{"compound": "CaBiO3", "space_group": "R3", "system": "at 5 GPa", "method": "r2SCAN+D3(BJ)-ATM", "frequency of the lowest Γ-point optical mode (negative values denote imaginary frequencies) [cm-1]": 108.3, "average high-frequency dielectric constant": 4.725, "polarization-averaged long-wavelength refractive index": 2.174, "linear birefringence (e-ray index minus o-ray index)": -0.006}